Calculated properties

GaInSTe (R3m), Cm ordered phase, 100% dissimilar pairs
functional: HSE06+D3
average volume per atom: 29.0 Å³ per atom